TiSi2 in Cmcm, cleavage on the (110) plane, C49 structure, axes a < c < b, cut between atomic planes 0.70 Å apart, with Ti outermost on both sides; DFT (r2SCAN); bonds cut per unit area of the cleavage plane 40.1 per nm²; constrained (uniaxial-strain) modulus M normal to the plane 290 GPa
tantalum nitride in P-62m, Zn on the N site; DFT (r2SCAN); q_Bader(Zn) -1.00 e; Zn site moment, m(Zn) 0 μB; Ω_rel 12.6 Å³; nearest Zn–Ta separation 2.27 Å; nearest Zn–N separation 2.85 Å